Formula & Space group & Case & Theory & m$_{h}$* (harmonic average over directions) [m0] & E$_{strain}$ [meV atom⁻¹] & Uniaxial normal stress (compression negative) [GPa] \\
\hline
ordered Al$_{0.5}$Ga$_{0.5}$N & P3m1 & uniaxial strain ε = +1.2% along [11-20] & r2SCAN meta-GGA & 0.658 & 1.459 & 3.679 \\